+0.53%-strained InP with Cd impurities at a density of 9×10¹⁴ cm⁻³ by VASP (r2SCAN) (remark: the next with an even envelope) -> energy separation to the next level 24.9 meV
GaAs with 1×10¹³ cm⁻³ Si at −0.4% strain by VASP (r2SCAN) (remark: the next with an even envelope) -> energy separation to the next level 14.7 meV
InP subjected to +0.6% strain with Zn impurities at a density of 4×10¹³ cm⁻³ by VASP (r2SCAN) (remark: the next with an even envelope) -> energy separation to the next level 27.8 meV
silicon doped with 3×10¹³ cm⁻³ of antimony at a strain of +0.15% by VASP (PBEsol) (remark: the next with an even envelope) -> energy separation to the next level 2.92 meV
GaP with 2×10¹³ cm⁻³ Be at +0.55% strain by VASP (PBEsol) (remark: the next with an even envelope) -> energy separation to the next level 28.8 meV
GaP containing 3×10¹⁶ cadmium atoms/cm³ at a strain of +0.6% by VASP (PBEsol) (remark: the next with an even envelope) -> energy separation to the next level 31.9 meV
GaP subjected to +0.44% strain with Mg impurities at a density of 1×10¹³ cm⁻³ by effective-mass theory with HSE06 parameters and dopant level (remark: the next with an even envelope) -> energy separation to the next level 25.4 meV
GaAs with 1×10¹⁵ cm⁻³ Zn by VASP (PBEsol) (remark: the next with an even envelope) -> energy separation to the next level 0 meV